Calculated properties

Na3PaU2N6 (space group C2/m)
functional: DFT (r2SCAN)
average volume per atom: 15.2 Å3/atom

monoclinic BiCuTeO$_{6}$ (space group #13)
functional: r2SCAN+U
average volume per atom: 13.8 Å3/atom

hexagonal Hf$_{3}$Co$_{2}$In$_{3}$ (space group #189)
functional: DFT (r2SCAN)
average volume per atom: 18.6 Å3/atom

orthorhombic ordered YbGe$_{0.75}$Si$_{0.25}$ (space group #25)
functional: DFT (r2SCAN)
average volume per atom: 22.7 Å3/atom

monoclinic BaPtAs$_{2}$ (space group #10)
functional: r2SCAN+rVV10
average volume per atom: 25.0 Å3/atom

triclinic C$_{32}$H$_{16}$F$_{12}$N$_{6}$O$_{4}$S$_{8}$Zn (space group #2)
functional: r2SCAN+rVV10
average volume per atom: 12.1 Å3/atom

orthorhombic Y$_{2}$CuS (space group #63)
functional: DFT (r2SCAN)
average volume per atom: 21.6 Å3/atom

trigonal Ti$_{10}$GeSb$_{6}$ (space group #162)
functional: DFT (r2SCAN)
average volume per atom: 18.3 Å3/atom

orthorhombic La$_{3}$CrSe$_{6}$ (space group #58)
functional: r2SCAN+rVV10
average volume per atom: 25.3 Å3/atom

La2Ag3 (space group I4/mmm)
functional: DFT (r2SCAN)
average volume per atom: 25.5 Å3/atom

orthorhombic Li$_{2}$AgBr$_{2}$Cl (space group #36)
functional: r2SCAN+rVV10
average volume per atom: 24.6 Å3/atom

Li4AlOsO6 (space group C2)
functional: DFT (r2SCAN)
average volume per atom: 8.6 Å3/atom